Simulation summary

compound; symmetry; theory; calculated excess of the least direct gap over the band gap in TASK [eV]
sulvanite-type Cu3VSe4; -; TASK; 0.31
Cu2Al2Se3S; C2; TASK; 0.00
CdBeSe2; I-42d; TASK; 0.00
cadmium indium sulfide Cd3In2S6; R3; TASK; 0.00